(010)-oriented NiPS surface (space group P2$_1$/c), 10.9 Å film / HSE06 (remark: doubtful: it includes the strain energy of another functional's geometry) / E$_{surf}$: 0.28 J/m²
(110)-oriented anti-rutile Ti$_2$N surface, 3.5 Å film / r2SCAN / E$_{surf}$: 2.57 J/m²
SrHOBr (space group C2/m), (010) surface, 6.4 Å film / PBEsol / E$_{surf}$: 0.43 J/m²
(101)-oriented ZrPd$_5$Zn$_4$ surface (space group P4/mmm), 11.8 Å film / HSE06 (remark: doubtful: it includes the strain energy of another functional's geometry) / E$_{surf}$: 1.59 J/m²
(110)-oriented Cs$_4$CrTe$_4$ surface (space group I$\bar{4}$2m), 21.2 Å film / MACE-MPA-0 (machine-learned potential) / E$_{surf}$: 0.21 J/m²
(100)-oriented CdSe surface (space group Pmmn), 8.6 Å film / r2SCAN / E$_{surf}$: 0.32 J/m²
(10$\bar{1}$0)-oriented TaIrRh surface (space group P6$_3$/mmc), 11.4 Å film / PET-OMAD-S (machine-learned potential) / E$_{surf}$: 2.65 J/m²
(001)-oriented Ti$_2$MoGe$_6$ surface (space group C222), 6.7 Å film / SevenNet-0 (machine-learned potential) / E$_{surf}$: 0.89 J/m²
(001)-oriented Ag$_5$Se$_4$ surface (space group I4/m), 8.6 Å film / r2SCAN (remark: doubtful: it includes the strain energy of another functional's geometry) / E$_{surf}$: 0.17 J/m²
HfZrTi2N4 (space group P4mm), (110) surface, 4.4 Å film / LDA (remark: doubtful: it includes the strain energy of another functional's geometry) / E$_{surf}$: 1.93 J/m²
HfPtAl (space group P-62m), (10-10) surface, 12.3 Å film / r2SCAN+SOC / E$_{surf}$: 2.27 J/m²
(101)-oriented α-CuAlBr$_4$ surface, 15.0 Å film / PBEsol+D3(BJ) (remark: doubtful: it includes the strain energy of another functional's geometry) / E$_{surf}$: 0.21 J/m²
(101)-oriented RbCaCl$_3$ surface (space group P4/mbm), 8.7 Å film / PBEsol / E$_{surf}$: 0.32 J/m²
(100)-oriented CrRu$_2$ surface (space group Pnma), 10.3 Å film / LDA (remark: doubtful: it includes the strain energy of another functional's geometry) / E$_{surf}$: 3.63 J/m²
Pd7SnGe2 (space group I4/mmm), (100) surface, 6.0 Å film / PET-MAD-S 1.6 (machine-learned potential) / E$_{surf}$: 1.38 J/m²
(100)-oriented Mo$_6$Ag surface (space group Fmmm), 7.8 Å film / HSE06 (remark: doubtful: it includes the strain energy of another functional's geometry) / E$_{surf}$: 2.90 J/m²